Within r²SCAN, CoMg₄LiF₁₂ in No. 18 is found to have a volume of 10.8 Å³ per atom.
Within r²SCAN, GeB₃O₆ in No. 205 is found to have a density of 2.49 g/cm³, an energy above competing phases of 39 meV/atom and a cohesive energy of 6.23 eV/atom.
Within r2SCAN+rVV10, the (1-20) surface of Rb22Zn5As10O in P-1 (remark: perhaps lowered by a distortion) is found to have a surface energy of 0.31 J/m².
AuCu₄La₄Ba in No. 63 was studied in PBEsol, where its shear modulus equals 9 GPa and its Young's modulus equals 25 GPa.